Simulation summary

Formula, Symmetry, expt., Theory, Result
lithium nickel ruthenium oxide (Li2Ni3RuO8), #8, -, r²SCAN+U, density 5.05 g/cm3; decomposition energy (negative if stable) 72 meV per atom
Lu3Pt, Pm-3m, -, DFT-PBE, density 12.80 g/cm3; decomposition energy (negative if stable) 310 meV per atom; cohesive energy E_c 4.93 eV atom⁻¹; DOS(E_F) 1.39 per eV per atom
RhAsP, #14, -, DFT-r2SCAN, density 7.09 g/cm3; decomposition energy (negative if stable) -16 meV per atom; cohesive energy E_c 4.57 eV atom⁻¹
strontium iron germanide (SrFe2Ge2), #59, -, DFT-r2SCAN, density 6.11 g/cm3; cohesive energy E_c 4.04 eV atom⁻¹; DOS(E_F) 0.457 per eV per atom
ScMnFe, Imma, -, DFT-r2SCAN, density 5.55 g/cm3; cohesive energy E_c 4.03 eV atom⁻¹; DOS(E_F) 1.051 per eV per atom
double perovskite Ba2CaWO6, #225, -, DFT-r2SCAN, density 6.65 g/cm3; decomposition energy (negative if stable) -67 meV per atom; cohesive energy E_c 6.19 eV atom⁻¹
barium lutetium copper selenide (BaLuCuSe3), #63, -, DFT-r2SCAN, density 6.73 g/cm3; decomposition energy (negative if stable) -56 meV per atom; cohesive energy E_c 4.77 eV atom⁻¹
LaI, P63/mmc, -, r²SCAN+rVV10, density 6.73 g/cm3; decomposition energy (negative if stable) -59 meV per atom; cohesive energy E_c 4.13 eV atom⁻¹
cesium ruthenium iodide (Cs3Ru2I9), #160, -, r²SCAN+rVV10, density 5.29 g/cm3; decomposition energy (negative if stable) 13 meV per atom; cohesive energy E_c 2.90 eV atom⁻¹
GdCrO4, I41/a, -, r²SCAN+U, density 6.24 g/cm3; decomposition energy (negative if stable) 10 meV per atom
Pb2OF4, #15, -, DFT-r2SCAN, density 6.54 g/cm3; decomposition energy (negative if stable) 149 meV per atom; cohesive energy E_c 3.76 eV atom⁻¹
Hf-Ni-Zn compound HfNi2Zn, #225, -, DFT-r2SCAN, density 11.06 g/cm3; cohesive energy E_c 4.70 eV atom⁻¹; DOS(E_F) 0.58 per eV per atom
lanthanum bismuth nickel oxide (LaBiNi2O6), #146, -, r²SCAN+U, density 7.57 g/cm3
cesium copper beryllium fluoride (Cs2CuBeF6), #166, -, DFT-r2SCAN, density 3.42 g/cm3; decomposition energy (negative if stable) 126 meV per atom; cohesive energy E_c 4.18 eV atom⁻¹
TlSbP2Se6, P21, -, r²SCAN+rVV10, density 5.29 g/cm3; decomposition energy (negative if stable) -18 meV per atom; cohesive energy E_c 3.11 eV atom⁻¹
LiSr2Rh, Fm-3m, -, DFT-r2SCAN, density 4.41 g/cm3; decomposition energy (negative if stable) 107 meV per atom; cohesive energy E_c 2.71 eV atom⁻¹; DOS(E_F) 0.19 per eV per atom
PaGeO4, #141, -, DFT-r2SCAN, density 7.28 g/cm3; cohesive energy E_c 6.40 eV atom⁻¹
KCdInAs2, I-4m2, -, r²SCAN+rVV10, density 5.06 g/cm3; decomposition energy (negative if stable) 56 meV per atom; cohesive energy E_c 2.63 eV atom⁻¹
cesium titanium bromide (CsTiBr3), #63, -, DFT-r2SCAN, density 4.26 g/cm3; decomposition energy (negative if stable) -50 meV per atom; cohesive energy E_c 3.58 eV atom⁻¹
half-Heusler HfIrSb, #216, -, DFT-PBE, density 12.84 g/cm3; cohesive energy E_c 6.37 eV atom⁻¹
Na4FeOF4, #11, -, r²SCAN+U, density 3.35 g/cm3; decomposition energy (negative if stable) 65 meV per atom
zinc-blende MgSe, #216, "MgSe (phase not stated): cohesive energy = 662 kJ/mol (heats of formation); MgSe (rock salt, Fm-3m): density = 4.21 g/cm³", DFT-r2SCAN, density 3.26 g/cm3; cohesive energy E_c 3.59 eV atom⁻¹
Li-La-Ga compound Li2LaGa2, #139, -, DFT-r2SCAN, density 4.76 g/cm3; decomposition energy (negative if stable) 78 meV per atom; cohesive energy E_c 2.97 eV atom⁻¹; DOS(E_F) 0.47 per eV per atom
strontium lanthanum ruthenium oxide (Sr2LaRuO6), #4, -, DFT-r2SCAN, density 5.83 g/cm3; decomposition energy (negative if stable) 18 meV per atom; cohesive energy E_c 5.73 eV atom⁻¹